DFT results

(10-10)-oriented GaIn2N3 surface (P-3m1, no. 164), slab thickness = 11.0 Å by optB86b-vdW (remark: doubtful: it includes the strain energy of another functional's geometry) → surface energy γ 2.0 J/m²
α-gallium(III) nitride, substitutional zirconium impurity at the gallium site, site fraction 1/18 by GGA-PBEsol → substitution energy E_sub 0.1 eV
Ag2GeHgOSTe2 (P1, no. 1) by LDA (remark: doubtful: it includes the strain energy of another functional's geometry) → formation energy from the elements -0.3 eV atom⁻¹
(010)-oriented BS5Y6 surface (C2/m, no. 12), slab thickness = 11.6 Å by r²SCAN → E_vac − EF 2.4 eV
AlAs2Ga3NP (Cm, no. 8) by r²SCAN → shear modulus (VRH average) 58.22 GPa, modulus of elasticity (Hill average) 145.3 GPa, ΔE_mix vs. I-42m Ga4NPAs2 and I-42m Al4NPAs2 -1.101 meV/atom, polycrystalline Poisson's ratio ν (Hill average) 0.248, empirically estimated Vickers hardness 8.791 GPa, isotropic aggregate VP 6.025 km/s
Cu2MgZn4 (I4/mmm, no. 139) by GGA-PBEsol → atomic volume 14 Å³/atom
Mg2S4SeZn3 (Cm, no. 8), neutral sulfur vacancy (site 4 of 4), 30 atoms per supercell by r2SCAN+rVV10 → calculated maximum bandgap in the neighbourhood of the Fermi energy 2.369 eV, calculated gap between the highest occupied and lowest unoccupied levels 2.369 eV
(100)-oriented tetragonal double perovskite AgAuCl6Cs2 surface, slab thickness = 7.2 Å by GGA-PBEsol → IP 6.3 eV
LaIrAs2 (R-3m), neutral Ir vacancy, 32-atom cell, from the pure elements by r2SCAN+SOC (remark: doubtful: it includes the strain energy of another functional's geometry) → defect formation enthalpy ΔHf 3.0 eV
La2Pd3TiGe4 (P-4m2), neutral Pd-on-Ge antisite (site 1 of 3), 30-atom cell, from the pure elements by r2SCAN+rVV10 → defect formation enthalpy ΔHf 0.5 eV
Pd12In3Sb (P4/mmm), neutral H interstitial, 32-atom cell, from the pure elements by r²SCAN → defect formation enthalpy ΔHf -0.3 eV
KMg4Sb3 (P4/mmm, no. 123), neutral antimony vacancy (8-fold site), 32 atoms per supercell by r²SCAN (remark: doubtful: the moment doesn't fit the electron count, so bands are partly filled on this k-mesh) → cell spin magnetic moment 0.500 μ_B, maximum local spin moment 0.020 μ_B
Pt2Si3 (P63/mmc) by HSE03 → electronic density of states near the Fermi level (within about 0.4 eV) 0.232 states/eV per atom
L12 ZrPt3 (Pm-3m), (111) surface, 6.9 Å film by HSE → electronic density of states near the Fermi level (within about 0.2 eV) 0.502 states/eV per atom
Au8Cu (I4/mmm), (001) surface, 3.9 Å film by r2SCAN+D3(BJ) → E_vac − EF 5.2 eV
Cr6AlP (Pm-3), Cl substituting for P, 1 in 4 by HSE → electronic density of states near the Fermi level (within about 0.4 eV) 0.494 states/eV per atom
(010)-oriented Ge2MoPt2Si surface (Pmc21, no. 26), slab thickness = 9.3 Å by r2SCAN+rVV10+SOC (remark: doubtful: it includes the strain energy of another functional's geometry) → surface energy γ 2.8 J/m²
InNTi2 (P63/mmc, no. 194), substitutional niobium impurity at the indium site, site fraction 1/8 by PET-OMat-S (machine-learned potential) → substitution energy E_sub 0.6 eV
(101)-oriented Ca4InSb surface (P4/mmm, no. 123), slab thickness = 8.6 Å by GGA-PBEsol → electron affinity (EA) 2.4 eV
(001)-oriented NiO4V surface (C2/m, no. 12), slab thickness = 12.0 Å by HSE (remark: doubtful: it includes the strain energy of another functional's geometry) → surface energy γ 0.2 J/m²
PtTa (Pmma, no. 51), substitutional zinc impurity at the platinum site, site fraction 1/16 by HSE → electronic density of states near the Fermi level (within about 0.4 eV) 0.580 states/eV per atom
AlNb2Zr (P4/mmm, no. 123), neutral zirconium vacancy, 32 atoms per supercell by GGA-PBEsol → electronic density of states near the Fermi level (within about 0.4 eV) 0.955 states/eV per atom
CdZn3S2Te2 (Cm), Ga substituting for Zn (site 6 of 6), 1 in 12 by PBEsol+D3 (remark: doubtful: the moment doesn't fit the electron count, so bands are partly filled on this k-mesh) → cell spin magnetic moment 0.555 μ_B, maximum local spin moment 0.164 μ_B
D019 Co3Pt (P63/mmc), neutral C interstitial, 24-atom cell, from the pure elements by HSE (remark: doubtful: it includes the strain energy of another functional's geometry) → defect formation enthalpy ΔHf 0.6 eV